DFT results

## PaBO4 [I41/amd]
r2SCAN results
magnetic moment: 0.00 μB per atom

## Pb₂SbTe [P4/nmm]
r2SCAN results
magnetic moment: 0.00 μB per atom

## LuScIr2 [Fm-3m]
PBEsol results
phonon-limited resistivity at 300 K: 4.2 μΩ cm

## AlInO₆Te [P312]
HSE06 results
theoretical least direct gap: 4.13 eV
density: 6.12 g/cm³
energy above competing phases: 10 meV/atom

## InGa3Te4 [R3m]
derived from a calculation of effective masses (r²SCAN on HSE06+D3's structure, without spin-orbit coupling) results
contrast between the electrons' and the holes' directions in r2SCAN: 7.8

## LiPdGa [Pnma]
r2SCAN results
width of the hyperbolic range of photon energy: 0.00 eV
chroma C*: 9
lightness L*: 79
redness a*: 5
yellowness b*: 7
least plasma energy over polarisations: 3.58 eV

## Nb₂Pt [Cmmm]
r²SCAN, from the Fermi surface results
mean plasma frequency: 3.29 eV

## Mg3Cd [I4/mmm]
r2SCAN results
formation energy: -0.04 eV per atom
experiment: Mg3Cd (P63/mmc): formation enthalpy = -22.6 kJ/mol, or -0.0586 eV/atom (298 K)